Computed values

r²SCAN predicts that the copper cadmium indium selenide Cu$_2$CdIn$_2$Se$_5$ (space group #8) has an atomic volume of 25 Å³ per atom.

GGA-PBEsol predicts that the zirconium indium nitride Zr$_3$InN (space group #221) has a heat of formation of -1.0 eV per atom.

r²SCAN predicts that β-Si$_3$N$_4$ (space group #176) ([0001], [11$\bar{2}$0] shear strain component = +1.12%) has a minimum optical phonon frequency ω$_{min}$ at the Γ point (imaginary modes negative) of 185.0 cm^-1.

HSE03 gives HfZr2 (space group P6/mmm) (-1% biaxial strain in the (0001) plane) a computed energy band gap of 0.0 eV. As measured, unstrained HfZr2 (phase not stated) has a band gap of 0 eV (a metal, no gap).

rVV10 predicts that ReMoS4 (space group Amm2) has a minimum optical phonon frequency ω$_{min}$ at the Γ point (imaginary modes negative) of 125.9 cm^-1.

LDA (VWN) predicts that intermetallic Nb$_2$Pd (space group #140) ((001) biaxial strain, ε$_∥$ = -2.4%, ε$_⊥$ = 0) has an average DOS within approximately ±0.2 eV of the Fermi level of 1.114 states/eV per atom.

HSE predicts that the lanthanum copper silicide LaCuSi (space group #194) (-4.5% strain applied along the [11$\bar{2}$0] axis) has an average DOS within approximately ±0.2 eV of the Fermi level of 0.319 states/eV per atom, an E(ε) − E(0) of 20.33 meV atom⁻¹ and a σ (uniaxial, tension positive) of -6.042 GPa.

GGA-PBEsol predicts that Ag$_4$SiGeSe$_5$S (space group #8) has an ω$_{max}$(Γ) of the simulation cell of 419.2 cm^-1 and an energy relative to the composition-weighted average of Ag$_4$SiGeSe$_6$ and Ag$_4$SiGeS$_6$ in their Cm forms of 11.38 meV atom⁻¹.

r²SCAN gives NaCl-type SrO an average high-frequency dielectric constant of 3.516, an orientationally averaged refractive index in the long-wavelength limit of 1.875 and a Δn (n$_e$ − n$_o$) of 0.000. Experimentally, it has an electronic permittivity of 3.45 (rock-salt) and a refractive index of 1.88 (rock-salt, at 535 nm).

r²SCAN+rVV10 gives the silver copper titanium telluride Ag$_2$Cu$_2$TiTe$_4$ (space group #121) (biaxially strained by +0.75% in the (001) plane) an atomic volume of 26 Å³ per atom.

r²SCAN+D3(BJ) predicts that HfSSe (space group P3m1) (on the lattice of MoSSe) has an average DOS within approximately ±0.4 eV of the Fermi level of 0.374 states/eV per atom.

PET-OMat-S+D3(BJ) (machine-learned potential) predicts that GeBiTe$_2$Se (space group #5) (biaxially strained by -0.5% in the (001) plane) has an E(ε) − E(0) of 0.316 meV atom⁻¹ and a mean in-plane normal stress in the tension-positive convention of -0.330 GPa.